Ni10PbSiAs2 (I4/mmm) was studied in DFT-HSE06 (remark: doubtful: the cell and its end members may not have kept one structure), where its mixing energy relative to Ni<sub>5</sub>PbAs and Ni<sub>5</sub>SiAs in the P4/mmm structure equals 25.43 meV/atom.